Simulation summary

Y6RuBr10 (P-1, #2)
functional: r²SCAN+rVV10 shifted to the HSE06 gap
589 nm refractive index along an indicatrix axis inclined at 18° to a: 2.49
589 nm refractive index along an indicatrix axis inclined at 34° to b: 2.63
n(589 nm) nearly ⊥ ab: 2.70

K2Tl2Se2S (C2/m, #12)
functional: r²SCAN+rVV10 shifted to the HSE06 gap
589 nm refractive index along an indicatrix axis inclined at 50° to a: 0.31
refractive index at 21° from [001] at a wavelength of 589 nm: 2.51
index of refraction for b-polarized light (589 nm): 3.24

NaPO2F2 (P-1, #2)
functional: r²SCAN shifted to the HSE06 gap
589 nm refractive index along an indicatrix axis inclined at 36° to a: 1.39
refractive index at 18° from [001] at a wavelength of 589 nm: 1.40
589 nm refractive index along an indicatrix axis inclined at 24° to b: 1.44

Fe15O16 (P1, #1)
functional: r²SCAN+U shifted to the HSE06 gap
refractive index at 36° from [001] at a wavelength of 589 nm: 1.80
589 nm refractive index along an indicatrix axis inclined at 22° to b: 2.14
589 nm refractive index along an indicatrix axis inclined at 30° to a: 2.40

AgRuBrCl6 (P1, #1)
functional: r²SCAN+rVV10 shifted to the HSE06 gap
589 nm refractive index along an indicatrix axis inclined at 48° to b: 0.48
589 nm refractive index along an indicatrix axis inclined at 20° to a: 1.34
n(589 nm) nearly ⊥ ab: 2.26

K2CoSe2 (Ibam, #72)
functional: r²SCAN+rVV10 shifted to the HSE06 gap
refractive index na at 589 nm: 1.99
index of refraction for b-polarized light (589 nm): 2.00
refractive index at 589 nm for light polarized along c: 2.19

Sr4Bi4Mn2Nb4O23 (C2/m, #12)
functional: r²SCAN+U shifted to the HSE06 gap
refractive index at 29° from [001] at a wavelength of 589 nm: 2.36
index of refraction for b-polarized light (589 nm): 2.36
589 nm refractive index along an indicatrix axis inclined at 29° to a: 2.39

Na2CrCl4 (P2_1/c, #14)
functional: r²SCAN+U shifted to the HSE06 gap
refractive index at 38° from [001] at a wavelength of 589 nm: 1.66
index of refraction for b-polarized light (589 nm): 1.70
589 nm refractive index along an indicatrix axis inclined at 41° to a: 1.71